Simulation summary

We ran DFT (LDA) on martensitic NbCo$_2$Sn and found that its mean density of states in a window of roughly ±0.4 eV centred on E$_F$ is 0.884 states/eV per atom, its spin polarization around the Fermi energy is -9.03 % and its maximum local spin moment is 0.516 Bohr magnetons.
We ran DFT (PBEsol) on Ta$_{\mathrm{Zr}}$ (8-fold site) in Zr$_5$Pb$_3$Te in P6$_3$/mcm, no. 193 (1 in 20) and found that its substitution energy E$_{sub}$ is 1.53 eV.
We ran r2SCAN+SOC on Ir substituting for Rh in WRh3 in P63/mmc (1 in 18) (remark: doubtful: it includes the strain energy of another functional's geometry) and found that its substitution energy E$_{sub}$ is -0.17 eV.
When Pt5Pd3 in R-3m is calculated with DFT (r2SCAN), the lattice parameter along the a axis is 5.539 Å and the unit-cell parameter c is 13.64 Å.
When ordered Hf$_{0.5}$Zr$_{0.5}$C in P$\bar{3}$m1, no. 164 is calculated with r2SCAN+SOC, the mean density of states in a window of roughly ±0.4 eV centred on E$_F$ is 0.131 states/eV per atom.
We ran DFT (r2SCAN) on Ti$_2$Ru$_3$Sb$_2$ in R3m, no. 160 and found that its lattice parameter along the a axis is 4.375 Å, its unit-cell parameter c is 21.27 Å, its volumetric mass density is 9.077 g/cm^3, its mean nearest-neighbor separation is 2.642 Å and its minimum nearest-neighbour distance is 2.618 Å.
We ran SevenNet-l3i5 (machine-learned potential) on Ga$_8$Al$_2$N$_4$As$_3$P$_3$ in Pm, no. 6 and found that its modulus of rigidity (Hill average) is 31.82 GPa, its polycrystalline Young's modulus (Hill) is 85.14 GPa, its highest Γ-point phonon frequency of the simulation cell is 606.7 cm^-1, its Ga$_4$AlN$_2$P$_3$–Ga$_4$AlN$_2$As$_3$ mixing energy (R3m endmembers as reference) is -0.928 meV atom⁻¹, its Poisson's ratio (Voigt–Reuss–Hill average) is 0.338 and its empirically estimated Vickers hardness is 4.804 GPa.
We ran hybrid DFT (HSE06) on Sr$_4$ZnIn(110) surface in P4/mmm, no. 123 (11.2 Å film) (remark: doubtful: it includes the strain energy of another functional's geometry) and found that its γ$_{surf}$ is 0.43 J/m^2.